Simulation summary

Crystal, Symmetry, Theory, Result
RhNb3Te6, P6322, r²SCAN, wavelength (dip in reflectance) 570 nm; reflectance (dip in reflectance) 39 %
AuSbSe, C2/c, HSE06, theoretical band gap 0.41 eV
lizardite-2H1 (Mg3Si2O5(OH)4), -, r2SCAN+rVV10, mean Bader basin volume (Mg) 4.5 Å³; mean Bader basin volume (H) 2.7 Å³; mean Bader basin volume (Si) 2.8 Å³; mean Bader basin volume (O) 16.0 Å³
K3Gd(BH4)6, P21/c, r²SCAN, bulk over shear modulus 1.97; longitudinal sound speed 3.69 km/s; transverse sound speed 2.03 km/s; mean sound speed 2.27 km/s; Debye temperature 308 K; minimum lattice thermal conductivity 0.90 W/(m K)
CrMnAs, F-43m, r²SCAN, states at the Fermi level per eV per atom of its element (Cr 3d) 0.51; states at the Fermi level per eV per atom of its element (Mn 3d) 0.41; states at the Fermi level per eV per atom of its element (As 4s) 0.020; states at the Fermi level per eV per atom of its element (As 4p) 0.21
Ra3Co2H12, P-3m1, r²SCAN, electron density of states mass 3.1 m_e; effective density of conduction states at 300 K 1.3e+20 per cm³; distance to the next conduction band 0.73 eV; hole mass 35 m_e; hole density of states mass 32 m_e; effective density of valence states at 300 K 4.6e+21 per cm³
Na2BeGeO4, P21/c, r²SCAN, bulk modulus 84 GPa
NbNiRhPt, I-4m2, r²SCAN, unscreened plasma energy of free electrons 4.57 eV; least unscreened plasma energy over polarisations 4.44 eV; lowest plasmon 22.17 eV; sunlight absorbed by an opaque piece 40 %; daylight through a 10 nm film 12 %; width of hyperbolic range 0.00 eV
C18H16BrNO4, P21, HSE06, theoretical band gap 4.56 eV
Cs2RbPuO5, Immm, r²SCAN, mean electron mass 5.70 electron masses
PtAgAu, C2/m, r²SCAN, elastic constant (C44) 49.0 GPa; elastic constant (C55) 36.6 GPa; elastic constant (C66) 64.3 GPa; elastic constant (C15) 26.1 GPa; elastic constant (C25) -12.9 GPa; elastic constant (C35) -7.1 GPa
CaLaNi6Pd2B2, P6/mmm, r²SCAN, quadrupole coupling size (La) 58.0 MHz; highest NQR line (La) 12.4 MHz; field gradient Vzz (Ni) -3.48 ×10²¹ V/m²; field gradient's asymmetry (Ni) 0.67; quadrupole coupling size (Ni) 13.6 MHz; highest NQR line (Ni) 7.31 MHz
VMnNi4, C2/m, r²SCAN, log moment slope with log volume 2.03; hydrostatic bulk modulus 180 GPa
Mg2CoI6, P-31m, HSE06, sizes of the largest moments within atomic spheres (Co) 2.66 μB
Tl3UNp3S8, R-3m, r2SCAN+rVV10, states at the Fermi level 0.22 per eV per atom
CaAuIn3, P21/m, r²SCAN, "electrons per atom (filled shells, Au 5d) 9.6; band centre from the Fermi level (filled shells, Au 5d) -5.18 eV; electrons per atom (filled shells, In 5s) 1.2; band centre from the Fermi level (filled shells, In 5s) -5.57 eV; electrons per atom (filled shells, In 5p) 2.3; band centre from the Fermi level (filled shells, In 5p) -3.16 eV"
RbGeVSe3, P21/m, r2SCAN+SOC, spin magnetisation 0.15 T
Pd7Al3, C2/m, r²SCAN, elastic constant (C11) 252 GPa; elastic constant (C12) 157 GPa; elastic constant (C13) 120 GPa; elastic constant (C22) 253 GPa; elastic constant (C23) 130 GPa; elastic constant (C33) 256 GPa
CaPtGe2, Immm, r²SCAN, resistivity times mean free path along worst axis 41.2 ×10⁻¹⁶ Ω m²
Na3Cr2ZrSe6, C2/m, r²SCAN, site moments (Cr) 3.29 μB; site moments (Zr) 0.11 μB
Sn4AsTe2S, P2/m, r2SCAN+rVV10, "band centre from the Fermi level (filled shells, S 3p) -3.60 eV"
ScRhP, P-62m, r²SCAN, volume 15.1 Å³ per atom
La2Au3ZnSn4, P-4m2, r²SCAN, states at Fermi level with spin-orbit coupling 0.27 per eV per atom
VW6Mo, P4/mmm, r²SCAN, bulk modulus 300 GPa
OsI2F2, Cmmm, r2SCAN+rVV10, mean electron mass 3.00 electron masses
BaAuSeF, Cmme, r²SCAN, field gradient Vzz (Ba) -5.36 ×10²¹ V/m²; field gradient's asymmetry (Ba) 0.61; quadrupole coupling size (Ba) 30.6 MHz; highest NQR line (Ba) 16.2 MHz; field gradient Vzz (Se) -26.2 ×10²¹ V/m²; field gradient's asymmetry (Se) 0.13
Hf2Co2Al, Immm, r²SCAN, width of hyperbolic range 0.00 eV; mean interband ε2 from 800 to 2500 nm 36
Y2Cu4AgGa3, P-4m2, r²SCAN, absorption of a small sphere in water (400 to 700 nm) 31 μm²/μm³; absorption of a small sphere in water (700 to 1350 nm) 3.1 μm²/μm³
Ba2ScIrO6, Fm-3m, r²SCAN, shear modulus 92.9 GPa; Young's modulus 234 GPa; Poisson ratio 0.26; density 7.47 g/cm³; hydrostatic bulk modulus 164 GPa; universal anisotropy index 0.03
Ba2LaUS6, P21/c, r2SCAN+rVV10, quadrupole coupling size (La) 8.77 MHz; highest NQR line (La) 1.73 MHz
CuMnAu2O6, C2/c, r2SCAN+U, energy above hull 133 meV/atom; density 8.78 g/cm³; formation energy with spin-orbit coupling -0.717 eV/atom
CaScIrO6, P-31c, r²SCAN, states at the Fermi level 0.45 per eV per atom